First-principles data

| formula | space group | theory | formation energy [eV per atom] |
|---|---|---|---|
| tetragonal Ba₄CoFeN₄ | P4/mmm, no. 123 | DFT-r2SCAN | -0.48 |
| tetragonal Ba₄CoS₅ | P4/mmm, no. 123 | DFT-r2SCAN | -1.75 |